DFT results

crystal & symmetry & method & result \\
\hline
strontium titanium hafnium oxide (Sr$_{3}$Ti$_{2}$HfO$_{9}$) & P$\bar{3}$m1 & MACE-MPA-0 (machine-learned potential) & elastic constant C44 105.4 GPa; Poisson's ratio (Hill average) 0.249; longitudinal speed of sound in a polycrystal 7.177 km/s; transverse speed of sound in a polycrystal 4.149 km/s; elastic Debye temperature 584.8 K \\
lanthanum osmium aluminum boride (LaOs$_{2}$Al$_{2}$B) & P4/mmm & PET-OMat-S (machine-learned potential) & elastic constant C44 75.36 GPa; Poisson's ratio (Hill average) 0.223; longitudinal speed of sound in a polycrystal 5.367 km/s; transverse speed of sound in a polycrystal 3.205 km/s; elastic Debye temperature 411.0 K \\
Ta3Ni2 & I4/mmm & EAM (force field) & elastic constant C44 58.81 GPa; Poisson's ratio (Hill average) 0.392 \\
intermetallic MgZrNi$_{2}$ & P4/mmm & SevenNet-l3i5 (machine-learned potential) & elastic constant C44 44.38 GPa; Poisson's ratio (Hill average) 0.328; longitudinal speed of sound in a polycrystal 4.808 km/s; transverse speed of sound in a polycrystal 2.435 km/s; elastic Debye temperature 322.9 K \\